Calculated properties

formula, symmetry, method, remark, result
HHgOF, Pnma, TPSS, -, hole mass (harmonic mean over directions) 1.453 m_e
rubidium scandium selenide (RbScSe2), R-3m, PBEsol, -, hole mass (harmonic mean over directions) 0.364 m_e; shear modulus (Hill average) 26.48 GPa; Young's modulus (Hill average) 65.96 GPa; elastic constant C11 79.17 GPa; elastic constant C12 22.81 GPa
beryllium zinc sulfide (BeZn2S3), R3m, PBEsol, -, hole mass (harmonic mean over directions) 0.494 m_e; shear modulus (Hill average) 39.65 GPa; Young's modulus (Hill average) 102.7 GPa; elastic constant C11 135.5 GPa; elastic constant C12 59.13 GPa
rubidium sodium indium chloride (Rb2NaInCl4), P2/m, r²SCAN, -, hole mass (harmonic mean over directions) 1.571 m_e
ordered Ga2Se0.5S2.5, Cm, r²SCAN+D3(BJ), -, hole mass (harmonic mean over directions) 0.602 m_e; highest zone-centre vibration of the computed cell 394.4 cm⁻¹; energy of mixing from Ga2S3 and Ga2Se3 in the Cmc21 structure 8.394 meV/atom
Rb2NaLiZn2O4, Cm, AK13, doubtful, hole mass (harmonic mean over directions) 1.950 m_e
ordered Sn0.1Si0.9, I-4, GFN1-xTB (tight binding), -, hole mass (harmonic mean over directions) 0.274 m_e; shear modulus (Hill average) 43.45 GPa; Young's modulus (Hill average) 111.5 GPa; elastic constant C11 135.4 GPa; elastic constant C12 56.49 GPa
cesium rubidium indium bromide (CsRb2InBr4), P2/m, r²SCAN+rVV10, doubtful, hole mass (harmonic mean over directions) 2.372 m_e